DFT results

Compound & System & Functional & Remark & Energy of mixing from SnCdO2 and SnMgO2 as such sheets [meV/atom] \\
\hline
ordered SnMg$_{0.5}$Cd$_{0.5}$O$_{2}$ & two-dimensional (2D) nanosheet & DFT-r2SCAN & doubtful: it includes the strain energy of another functional's geometry & 0.999 \\